Calculations on C on O's site next to a vacancy of O in monoclinic HfO2 (space group P21/c) (on the O site with 4 Hf neighbours at a mean 2.20 Å and the O site with 4 Hf neighbours at a mean 2.20 Å, net spin 1 μB at charge -1 and 0 μB at charge -2, in a metastable form at charge -1) with DFT-r2SCAN (remark: this method missed its lab check) yield a (-/2-) CTL above the VBM of 3.63 eV and a (-/2-) CTL below the CBM of 0.96 eV.
Calculations on the Be-B pair (BeC–BC) in cubic diamond (C) (lowest-energy configuration for each charge state) with DD-r²SCAN (remark: the pair may not be bound) yield a (-/2-) CTL above the VBM of 3.48 eV, a dε(-1/-2)/dP, referenced to the VBM of 0 meV/GPa and a pressure coefficient of the (-1/-2) transition level relative to the conduction band, as depth below the CBM of 5 meV/GPa.
Calculations on interstitial Pt in Ga3AlP4 (space group P-43m) (an ordered alloy) with G₀W₀@r²SCAN + r²SCAN relaxation energies (remark: a lower state may be missing; spin-orbit coupling matters here, and is left out; less sure for a partly filled d or f shell; a charge may not be stable; not converged with the cell's size; not checked against measurements) yield a (2+/+) CTL above the VBM of 0.10 eV.
Calculations on the O-W pair (Oᵢ–W(In)) in GaInO₄Zn (space group P2/m) (with an ordered cation distribution, In sublattice site surrounded by 6 O at 2.19 Å on average, net spin moment 0 μB when the charge is +3 and 1 μB when it is +2, in a metastable geometry when it is +3) with DFT-HSE06 (remark: one charge is never the lowest (negative U)) yield a (3+/2+) CTL above the VBM of 1.78 eV and a (3+/2+) CTL below the CBM of 1.24 eV.
With DD-r²SCAN, we obtain for the Si-Zn pair (Siᵢ–Zn(Si)) in diamond cubic Si (μ_tot(q = +1) = 1 μB, μ_tot(q = 0) = 0 μB) (remark: it has rearranged away from the named sites) a (+/0) CTL above the VBM of 0.66 eV and a (+/0) CTL below the CBM of 0.48 eV.
With r²SCAN+rVV10 with HSE06 band edges, we obtain for a Sb-for-Se substitution (SbSe) in ordered GeSe₀.₂₅S₀.₇₅ (space group P-1) (ordered phase of the alloy) (remark: a charge may not be stable; this method missed its lab check) a (+/0) CTL above the VBM of 0.20 eV, a (+/0) CTL below the CBM of 1.41 eV, a (0/-) CTL above the VBM of 0.29 eV and a (0/-) CTL below the CBM of 1.32 eV.
With r²SCAN with HSE06 band edges, we obtain for a Nb-for-Al substitution (NbAl) in rhombohedral AlF₃ (remark: less sure for a partly filled d or f shell; the host's gap may be too narrow) a (+/0) CTL above the VBM of 6.04 eV, a (+/0) CTL below the CBM of 4.48 eV, a (0/-) CTL above the VBM of 8.72 eV and a (0/-) CTL below the CBM of 1.79 eV.
With r²SCAN with HSE06 band edges, we obtain for a Mo-for-Al substitution (MoAl) in ordered AlSb₀.₁₂₅As₀.₈₇₅ (space group F-43m) (ordered alloy, 16e site, first shell of 3 As and 1 Sb atoms, mean neighbour distance 2.49 Å) (remark: less sure for a partly filled d or f shell) a (+/0) CTL above the VBM of 1.13 eV and a (+/0) CTL below the CBM of 0.53 eV.
With r²SCAN with HSE06 band edges, we obtain for a C-for-O substitution (CO) in zircon (O₄SiZr) (remark: the host's gap may be too narrow) a (+/0) CTL above the VBM of 2.76 eV, a (+/0) CTL below the CBM of 3.69 eV, a (0/-) CTL above the VBM of 3.47 eV, a (0/-) CTL below the CBM of 2.98 eV, a (-/2-) CTL above the VBM of 4.39 eV and a (-/2-) CTL below the CBM of 2.06 eV.
Calculations on the vacancy-vacancy pair (VBe–VBe) in wurtzite BeO (space group P6₃mc) (lowest-energy configuration for each charge state) with DFT-r2SCAN (remark: the spin is unsure; not checked against measurements) yield a (-/2-) CTL above the VBM of 1.74 eV, a dε(-1/-2)/dP, referenced to the VBM of 13 meV/GPa and a pressure coefficient of the (-1/-2) transition level relative to the conduction band, as depth below the CBM of 36 meV/GPa.
With r²SCAN with HSE06 band edges, we obtain for interstitial Au in ceria (CeO2) (space group Fm-3m) (remark: a lower state may be missing; spin-orbit coupling matters here, and is left out; less sure for a partly filled d or f shell; r2SCAN misplaces the host's 4f levels; an unsure finite-size correction; a charge may not be stable; the host's gap may be too narrow) a (5+/4+) CTL above the VBM of 0.55 eV, a (5+/4+) CTL below the CBM of 3.08 eV, a (4+/3+) CTL above the VBM of 0.56 eV and a (4+/3+) CTL below the CBM of 3.07 eV.
Calculations on a Sn-for-Se substitution (SnSe) in ordered Mg₀.₅Zn₀.₅Se (space group P-4m2) (ordered phase of the alloy) with DFT-HSE06 (remark: the host's gap may be too narrow) yield a (+/0) CTL above the VBM of 1.32 eV, a (+/0) CTL below the CBM of 1.62 eV, a (0/-) CTL above the VBM of 2.14 eV and a (0/-) CTL below the CBM of 0.80 eV.
With r²SCAN with HSE06 band edges, we obtain for an Ar interstitial defect (Arᵢ) in cubic O₃Sc₂ (remark: the carriers may be the host's own; a lower state may be missing; the host's gap may be too narrow; the carriers probably lie mostly on the host's atoms) a (0/-) CTL above the VBM of 5.03 eV and a (0/-) CTL below the CBM of 0.67 eV.
With DFT-HSE06, we obtain for a bismuth atom occupying an aluminum lattice site in corundum (aluminium oxide) (overall spin moment 0 μB when the defect charge is +2, 1 μB when it is +1) a (2+/+) CTL above the VBM of 2.53 eV and a (2+/+) CTL below the CBM of 5.59 eV.
With r²SCAN with HSE06 band edges, we obtain for As on O's site in HfZrO4 (space group Cmmm) (on the 4g site with 1 Hf + 2 Zr neighbours at a mean 2.10 Å) (remark: a charge may not be stable; an unsure finite-size correction; the carriers may be the host's own; the host's gap may be too narrow; this method missed its lab check) a (7+/5+) CTL above the VBM of 0.23 eV and a (7+/5+) CTL below the CBM of 5.07 eV.
With DFT-r2SCAN, we obtain for a Fe-for-Ge substitution (FeGe) in rutile GeO₂ (lowest-energy configuration for each charge state) (remark: one charge would lose its carrier to a band; not checked against measurements) a (+/0) CTL above the VBM of -0.11 eV, a dε(+1/0)/dP, referenced to the VBM of -6 meV/GPa and a pressure coefficient of the (+1/0) transition level relative to the conduction band, as depth below the CBM of 57 meV/GPa.